{"formula": "intermetallic UPt", "sg": "R-3m, no. 166", "xc": "mBEEF", "magnetic moment [μB/atom]": 0.2, "measured": "UPt (CrB type, Cmcm): saturation moment per atom 0.1 μB (approximate, magnetization)"}
{"formula": "iron lead germanide Fe3PbGe2", "sg": "P6/mmm, no. 191", "xc": "DFT (PBEsol)", "volume per atom [A^3/atom]": 15}
{"formula": "NaCl-type neodymium phosphide", "case": "(001) facet, 11.5 Å film", "xc": "DFT (PBEsol)", "highest spin moment of any atom [Bohr magnetons]": 3.062}
{"formula": "cobalt palladium arsenide CoPdAs6", "sg": "C2/m, no. 12", "case": "neutral vacancy on the Pd sublattice (V(Pd)), 32-atom cell", "xc": "r2SCAN meta-GGA", "average outward relaxation of the first-neighbor shell around the defect [Å]": -0.112, "maximum host-atom displacement Δr_max [Å]": 0.179}
{"formula": "hafnium vanadium carbide Hf6VC7", "sg": "C2/m, no. 12", "case": "neutral vacancy on the C sublattice (v(C)) (site 4 of 4), 42-atom cell, from the pure elements", "xc": "DFT (PBEsol)", "formation enthalpy [eV]": -0.2}
{"formula": "titanium palladium antimonide TiPd5Sb", "sg": "P4/mmm, no. 123", "case": "neutral vacancy on the Ti sublattice (V(Ti)), 28-atom cell", "xc": "r2SCAN meta-GGA", "average outward relaxation of the first-neighbor shell around the defect [Å]": 0.003, "maximum host-atom displacement Δr_max [Å]": 0.028}
{"formula": "Rh3Pt", "sg": "P63/mmc", "case": "(0001) surface, 4.4 Å film", "xc": "r2SCAN meta-GGA", "surface formation energy [J/m2]": 1.9}
{"formula": "Cd3STe3Zn", "sg": "R3m, no. 160", "case": "(11-20) facet, 8.8 Å film", "xc": "HSE06 hybrid DFT", "VBM depth below vacuum [eV]": 5.9}
{"formula": "nickel indium gallium nitride Ni6InGaN", "sg": "F-43m, no. 216", "xc": "DFT (PBEsol)", "DOS within ~0.4 eV of E_F [states/eV per atom]": 0.635, "ΔE_mix vs. Fm-3m Ni6In2N and Fm-3m Ni6Ga2N [meV per atom]": 15.45}
{"formula": "YCu3Ga2", "sg": "P63/mmc", "xc": "mBEEF", "DOS within ~0.4 eV of E_F [states/eV per atom]": 0.410}
{"formula": "intermetallic MgRh2Ni", "sg": "I-4m2, no. 119", "case": "(100) facet, 7.5 Å film", "xc": "r2SCAN meta-GGA", "DOS within ~0.2 eV of E_F [states/eV per atom]": 1.170}
{"formula": "Sn4Ge4SSe7", "sg": "Pm", "case": "neutral Se vacancy (site 4 of 5), 32-atom cell", "xc": "HSE06 hybrid DFT", "calculated largest gap near E_F [eV]": 0.759, "calculated ε(lowest unoccupied) − ε(highest occupied) [eV]": 0.759}
{"formula": "LaYGeSe", "sg": "R3m", "case": "(11-20) surface, 8.4 Å film", "xc": "HSE06 hybrid DFT", "remark": "doubtful: it includes the strain energy of another functional's geometry", "surface formation energy [J/m2]": 1.1}
{"formula": "GeO8Zr3", "sg": "I-42m, no. 121", "case": "Pb dopant on a Ge site (Pb(Ge)), 1 in 4", "xc": "r2SCAN meta-GGA", "energy of substitution [eV]": 3.7}
{"formula": "cesium carbide CsC", "sg": "Pnma, no. 62", "case": "(010) facet, 9.8 Å film", "xc": "r2SCAN meta-GGA", "remark": "doubtful: the cells may differ in a second way, such as a distortion that only some of them made, so their differences needn't come from the stated change", "EA [eV]": 0.3}
{"formula": "double perovskite Ca2O6OsSc", "case": "(010) facet, 8.4 Å film", "xc": "HSE06 hybrid DFT", "remark": "not the ground state", "highest spin moment of any atom [Bohr magnetons]": 1.662}
{"formula": "intermetallic Mg2Pd4AuBi", "sg": "R-3m, no. 166", "case": "(11-20) facet, 6.8 Å film", "xc": "r2SCAN meta-GGA", "workfunction [eV]": 4.5}
{"formula": "manganese iron silicide MnFeSi2", "sg": "P21, no. 4", "xc": "r2SCAN meta-GGA", "magnetic moment [μB/atom]": 0.8}
{"formula": "barium gold gallium germanide BaAu2GaGe", "sg": "Cmme, no. 67", "case": "Cu dopant on a Ga site (Cu(Ga)), 1 in 6", "xc": "HSE06 hybrid DFT", "remark": "doubtful", "energy of substitution [eV]": 0.8}
{"formula": "Ti2FeCoSb2", "sg": "I-42d", "xc": "vdW-DF2", "DOS within ~0.4 eV of E_F [states/eV per atom]": 0.734, "spin polarization near E_F [%]": -43.47, "highest spin moment of any atom [Bohr magnetons]": 1.282}
{"formula": "intermetallic MgIr2In", "sg": "Fm-3m, no. 225", "case": "(110) facet, 4.5 Å film", "xc": "HISS", "workfunction [eV]": 3.7}
{"formula": "Ba2Br2HgO2", "sg": "C2/m, no. 12", "xc": "r2SCAN+D4", "remark": "doubtful", "directionally averaged hole effective mass (harmonic mean) [m_0]": 2.985}
{"formula": "Mg2S2SeZn", "sg": "Cmc21, no. 36", "case": "(100) facet, 11.9 Å film", "xc": "HSE06 hybrid DFT", "calculated min. direct gap [eV]": 3.825}
{"formula": "intermetallic Ta2Nb9", "sg": "C2/m, no. 12", "xc": "HSE06 hybrid DFT", "remark": "doubtful: it includes the strain energy of another functional's geometry", "formation energy per atom [eV per atom]": 0.0}
{"formula": "intermetallic MoRu4Co3", "sg": "Cmm2, no. 35", "case": "neutral vacancy on the Co sublattice (V(Co)) (site 2 of 2), 32-atom cell", "xc": "DFT (PBEsol)", "average outward relaxation of the first-neighbor shell around the defect [Å]": 0.002, "maximum host-atom displacement Δr_max [Å]": 0.059}
{"formula": "strontium palladium zinc phosphide Sr2Pd4ZnP3", "sg": "C222, no. 21", "case": "Au dopant on a Pd site (Au(Pd)) (site 1 of 3), 1 in 12", "xc": "r2SCAN+SOC", "remark": "doubtful: it includes the strain energy of another functional's geometry", "energy of substitution [eV]": 0.7}
{"formula": "Br2Cl4PdTl2", "sg": "I4/mmm, no. 139", "xc": "HSE06 hybrid DFT", "formation energy per atom [eV per atom]": -0.7}
{"formula": "intermetallic Pd3InSn2", "sg": "Cmcm, no. 63", "case": "(100) facet, 12.2 Å film", "xc": "DFT (PBEsol)", "surface formation energy [J/m2]": 1.2}
{"formula": "intermetallic Ru5Pt4", "sg": "I4/mmm, no. 139", "xc": "r2SCAN meta-GGA", "volume per atom [A^3/atom]": 14}
{"formula": "Pb7Se6Te", "sg": "C2/m, no. 12", "case": "(001) facet, 9.6 Å film", "xc": "HSE06 hybrid DFT", "VBM depth below vacuum [eV]": 4.8}
{"formula": "Ba3Cl2O5Tb2", "sg": "I4/mmm, no. 139", "case": "Lu dopant on a Tb site (Lu(Tb)), 1 in 4", "xc": "HSE06 hybrid DFT", "net spin magnetization integrated over the cell [Bohr magnetons]": 18, "highest spin moment of any atom [Bohr magnetons]": 5.876}
{"formula": "BaMgZn2", "sg": "R-3m", "xc": "DFT (PBEsol)", "formation energy per atom [eV per atom]": -0.1}